{"compound": "triclinic SrSi7P10", "space_group": "No. 1", "method": "r²SCAN", "specific heat capacity at constant volume cV (T = 298 K) [J/g·K]": 0.618}